YZr [Pbcm, orthorhombic] | r²SCAN | mean Bader charge (Y) 0.84 e | mean Bader charge (Zr) -0.84 e
Rb₂Gd₂Te₃S [P3m1, trigonal] | r2SCAN+rVV10 | calculated band gap 1.49 eV